Computed values

compound & symmetry & method & density [g/cm³] & energy above competing phases [meV/atom] & lab value \\
\hline
Sr$_2$NiWO$_6$ & I4/m & r²SCAN+U & 6.94 & -33 & Sr2NiWO6 (tetragonal double perovskite, I4/m): density 6.97 g/cm³ (powder, nanostructure, 292 K, X-ray density, nanocrystalline, 49 nm crystallites, XRD Rietveld refinement) \\